DFT results

Within ωB97M-V//ωB97X-D3(BJ), gaseous TaF(OH) (name: fluoro(hydroxo)tantalum) (remark: not checked against measurements; a ground state's spin is unsure) is found to have a vertical ionization energy of 7.64 eV, an adiabatic ionization energy of 7.27 eV, a vertical electron affinity of 1.11 eV, an adiabatic electron affinity of 1.14 eV and an anion vertical detachment energy of 1.16 eV.

Within transition-state theory on optB88-vdW//r²SCAN+rVV10, the reaction [C4H12NSi]* + Ru(tmm)(CO)3 → [C4H12NSi]Ru(tmm)(CO)2* + CO (Ru(tmm)(CO)3 = tricarbonyl(trimethylenemethane)ruthenium) at a full inhibitor layer of bis(dimethylamino)dimethylsilane (bound by SiMe2(NMe2)2 + H* → SiC4H12N* + C2H7N; 1.7 per nm²), less one molecule per cell, on non-crystalline HfO2 with 6.7 surface OH groups per square nanometer (supercell area 1.19 nm², p_gas = 10 Pa) (remark: not checked against measurements; an unconfirmed saddle; one patch of a glass that a learned potential made; with estimated vibrations) is found to have a log10 of the net rate per site in s⁻¹, ignoring competing reactions (150 °C) of -16.9, a log10 of the net rate per site in s⁻¹, ignoring competing reactions (250 °C) of -13.6 and a log10 of the net rate per site in s⁻¹, ignoring competing reactions (350 °C) of -11.4.

Antisite Zn on the In sublattice in InGaZnO4 (IGZO) (space group P2/m) (Ga and Zn ordered in rows, charge +1, spin 1, on the In site with 6 O at a mean 2.19 Å, about Cs symmetry, nucleus: In with 6 O at 2.14 to 2.22 Å, 2.19 Å from the atom with the most spin, mean of 2 alike) was studied in DD-PBE0 on HSE06 geometries (remark: the isotropic part lacks core polarization), where its isotropic ¹¹⁵In hyperfine coupling a equals -113 MHz and its axial ¹¹⁵In hyperfine coupling b (A∥ = a + 2b) equals -2.12 MHz.

diffusion of the Co vacancy along the Σ9 (221)[1-10] symmetric tilt grain boundary in fluorite CoSi2 was studied in r2SCAN meta-GGA (remark: not checked against measurements), where its migration barrier (along [1-10]) equals 1.11 eV, its migration barrier (along [11-4]) equals 2.16 eV, its migration barrier in the easiest direction minus the bulk's equals -1.52 eV and its migration barrier in the easiest direction minus the bulk's, plus the segregation energy equals -2.26 eV.

Ca-Ta co-doped wurtzite AlN with 4.17% Ca and 2.08% Ta on the cation sites (fully relaxed Al45Ca2TaN48 supercell, one special quasi-random structure) was studied in HSE06 hybrid DFT, where its static permittivity perpendicular to c (at fixed strain) equals 8.11 and its static permittivity along c (at fixed strain) equals 9.79.

the Σ13 (111) twist grain boundary in diamond-cubic Si was studied in r2SCAN meta-GGA (remark: not checked against measurements), where its work of separation to the crystal's plain, relaxed faces equals 2.51 J/m² and its work of cleaving the perfect crystal on the boundary's planes equals 3.12 J/m².

P42/nmc tetragonal HfO2:(Nb,N), Nb on 12.5% of cation sites, N on 6.25% of anion sites (fully relaxed Hf28Nb4O60N4 supercell, one special quasi-random structure) was studied in HSE06 on r²SCAN+rVV10 geometries (remark: the same calculation in r2SCAN+rVV10 missed its lab check), where its energy relative to the polar Pca21 phase equals 54.9 meV per formula unit.

A Ga atom (bonded to 4 O at 1.79 to 1.91 Å) in a-InGaZnO (In:Ga:Zn = 1:1:4) (quenched structure 2, no defects) was studied in HSE06 on r²SCAN geometries (remark: such values missed their lab check; a learned potential made the glass), where its quadrupole coupling C_Q of ⁷¹Ga equals -18.7 MHz.